Computed values

Within r2SCAN-D4/SMD//B3LYP-D4, SiH2(GeH3)-H + CH3CO3H + HF in water, oxidation at the Si-H bond (cluster model of SiGe) (3 further explicit waters, etchant at 1 mol/L, its parts already together, multistep oxidation) (remark: this method missed its lab check; the change with temperature is unreliable) is found to have a decadic logarithm of the Eyring–Polanyi rate per bond in s⁻¹ at 80 °C with the pre-formed etchant complex at 1 mol dm⁻³ of -2.7.